## PbHgI$_4$ in P3m1
PET-OMat-S+D3(BJ) (machine-learned potential) results
wavenumber of the lowest-lying optical phonon at the Brillouin zone centre (negative if imaginary): 14.28 cm-1

## Al2BN3, sheet, -1% biaxial strain in its plane
DFT-PBE results
wavenumber of the lowest-lying optical phonon at the Brillouin zone centre (negative if imaginary): 163.5 cm-1

## CoNiSn$_4$ in P4/mmm
MACE-MPA-0 (machine-learned potential) results
wavenumber of the lowest-lying optical phonon at the Brillouin zone centre (negative if imaginary): 65.05 cm-1

## HfSTe, two-dimensional (2D) nanosheet
MACE-MPA-0 (machine-learned potential) results
wavenumber of the lowest-lying optical phonon at the Brillouin zone centre (negative if imaginary): 96.30 cm-1

## rock salt ScAs, -2% (001) biaxial strain
DFT (LDA) results
wavenumber of the lowest-lying optical phonon at the Brillouin zone centre (negative if imaginary): 249.0 cm-1

## Ge3SnSe2Te2 in Pmmm
PET-MAD-S 1.6 (machine-learned potential) results
wavenumber of the lowest-lying optical phonon at the Brillouin zone centre (negative if imaginary): -124.1 cm-1

## HfZrTiN3 in P3m1
PET-OMat-S (machine-learned potential) results
wavenumber of the lowest-lying optical phonon at the Brillouin zone centre (negative if imaginary): 117.9 cm-1

## PtPdSi in F$\bar{4}$3m
PET-MAD-S 1.6 (machine-learned potential) results
wavenumber of the lowest-lying optical phonon at the Brillouin zone centre (negative if imaginary): 171.4 cm-1

## Ba$_2$SbTaO$_6$ in Fm$\bar{3}$m
MACE-MPA-0 (machine-learned potential) results
wavenumber of the lowest-lying optical phonon at the Brillouin zone centre (negative if imaginary): -98.35 cm-1

## Lu$_2$AgTl in Fm$\bar{3}$m
DFT-r2SCAN results
remark: doubtful: the pseudopotential, basis or grid may have caused an error
wavenumber of the lowest-lying optical phonon at the Brillouin zone centre (negative if imaginary): 66.72 cm-1

## BaSc2HfO6 in R32
MACE-MPA-0+D3(BJ) (machine-learned potential) results
wavenumber of the lowest-lying optical phonon at the Brillouin zone centre (negative if imaginary): -223.8 cm-1

## AlMoN2 in P-3m1
PET-OMat-S (machine-learned potential) results
wavenumber of the lowest-lying optical phonon at the Brillouin zone centre (negative if imaginary): 225.2 cm-1

## GaInAsSb in R3m
PET-OMat-S (machine-learned potential) results
wavenumber of the lowest-lying optical phonon at the Brillouin zone centre (negative if imaginary): 38.94 cm-1

## Mg$_2$CdCaS$_4$ in Cm
DFT-PBEsol results
wavenumber of the lowest-lying optical phonon at the Brillouin zone centre (negative if imaginary): 50.02 cm-1
orientationally averaged electronic relative permittivity ε$_r$,∞: 4.493
directionally averaged long-wavelength refractive index: 2.120

## La$_5$Sb$_3$ in P6$_3$/mcm, fixed La$_5$Pb$_3$ cell
PET-MAD-S 1.6 (machine-learned potential) results
wavenumber of the lowest-lying optical phonon at the Brillouin zone centre (negative if imaginary): 45.73 cm-1

## CdZnCl$_4$ in P2/m
SevenNet-0+D3(BJ) (machine-learned potential) results
wavenumber of the lowest-lying optical phonon at the Brillouin zone centre (negative if imaginary): 53.60 cm-1

## Al2NP in P3m1
DFT-r2SCAN results
wavenumber of the lowest-lying optical phonon at the Brillouin zone centre (negative if imaginary): 158.4 cm-1

## In$_2$AlN$_3$ in Imm2
DFT-PBEsol results
wavenumber of the lowest-lying optical phonon at the Brillouin zone centre (negative if imaginary): 107.7 cm-1

## Cd6S5Te in P3m1
Stillinger-Weber (force field) results
wavenumber of the lowest-lying optical phonon at the Brillouin zone centre (negative if imaginary): 37.90 cm-1

## rock salt BaS in Fm$\bar{3}$m, +1% strain applied along the [001] axis
DFT-PBE results
wavenumber of the lowest-lying optical phonon at the Brillouin zone centre (negative if imaginary): 124.2 cm-1
orientationally averaged electronic relative permittivity ε$_r$,∞: 4.791
experiment: unstrained BaS (rock-salt, Fm-3m): electronic permittivity = 4.5

## ScAlO$_3$ in R32
MACE-MPA-0+D3(BJ) (machine-learned potential) results
wavenumber of the lowest-lying optical phonon at the Brillouin zone centre (negative if imaginary): 203.7 cm-1

## WS$_2$ in P6$_3$/mmc, fixed WSe$_2$ cell
rev-vdW-DF2 results
wavenumber of the lowest-lying optical phonon at the Brillouin zone centre (negative if imaginary): 13.82 cm-1

## HfTa2Si6 in C222
PET-OMAD-S (machine-learned potential) results
wavenumber of the lowest-lying optical phonon at the Brillouin zone centre (negative if imaginary): 102.5 cm-1

## In3ScO6 in R3
MACE-MPA-0 (machine-learned potential) results
wavenumber of the lowest-lying optical phonon at the Brillouin zone centre (negative if imaginary): 124.9 cm-1